Formula & Symmetry & System & Theory & Remark & Total spin moment m$_s$ of the cell [μ_B] & Maximum local spin moment [μ_B] \\
\hline
ZrSSe & #186 & point defect Bi$_\text{S}$, 1 in 8 & HSE06+D3(BJ) & doubtful & 0.000 & 0.000 \\
AlAg$_2$BSe$_4$ & #82 & point defect Br$_\text{Se}$, 1 in 16 & r2SCAN+D4 & - & 1 & 0.262 \\
inverse spinel nickel ferrite & #74 & point defect Cu$_\text{Ni}$, 1 in 4 & r2SCAN+rVV10 & doubtful & 45 & 4.096 \\
AgCdAlTe3 & Cm & Ga substituting for Cd, 1 in 6 & r2SCAN & doubtful: the moment doesn't fit the electron count, so bands are partly filled on this k-mesh & 0.889 & 0.204 \\
Na$_{3}$PuO$_{4}$ & Fmmm, No. 69 & point defect $\mathrm{W_{Pu}}$, 1 in 4 & r2SCAN & - & 10 & 3.880 \\
beta-strontium orthosilicate & #14 & point defect H$_\text{O}$ (site 3 of 4), 1 in 16 & r2SCAN & - & 1 & 0.125 \\
VMoSe$_4$ & #164 & point defect Ga$_\text{V}$, 1 in 6 & HSE06+D3(BJ) & - & 5.162 & 1.347 \\
PtGeS2Se & C2/m & P substituting for S (2-fold site), 12.5% P & rVV10 & - & 1 & 0.411 \\